Within HSE06+D3(BJ), Nb₂CSe₂ (R3̄m) (starting from the R3̄m structure) is found to have a computed Eg of 0.00 eV. Cu6Hf2TaAs6 (P-31m) (-1.5% biaxial strain in the (11-20) plane) was studied in PBEsol, where its DOS within ~0.4 eV of EF equals 0.365 states/eV per atom, its E_strain equals 4.055 meV/atom and its mean biaxial stress (tension positive) equals -2.671 GPa.